{"formula": "ScTi2VO6", "sg": "R3", "case": "ordered R3 structure with 25% unlike-atom pairs", "xc": "GGA-PBEsol", "calculated band gap [eV]": 0.00}
{"formula": "hexagonal magnesium boron nitride", "xc": "r2SCANh", "calculated band gap [eV]": 2.42}
{"formula": "B6As5Sb", "sg": "Pm", "xc": "v2-sregTM", "calculated band gap [eV]": 0.92}
{"formula": "stannic oxide", "sg": "Pbca", "xc": "DD-PBE0", "calculated band gap [eV]": 3.48, "observed": "SnO2 (P42/mnm): band gap 3.5 eV (n-type electrode)"}